r2SCAN molecular dynamics predicts that the recoil ejection of O from the surface of initially clean Al(110) surface with O at a coverage of 4.4 × 10¹⁴ cm⁻² (10.63 eV primary knock-on atom O in the topmost position, 2 O–Al bonds to the slab, directed along the normal toward vacuum, 0.90 nm² cell, 0 K, one simulation) has a gain in potential energy (at 4.87 fs) of 1.49 eV, a gain in potential energy (at 10.43 fs) of 4.29 eV, a gain in potential energy (at 16.18 fs) of 6.24 eV, a gain in potential energy (at 25.02 fs) of 7.37 eV, a gain in potential energy (at 35.67 fs) of 8.06 eV and a gain in potential energy (at 48.05 fs) of 8.51 eV.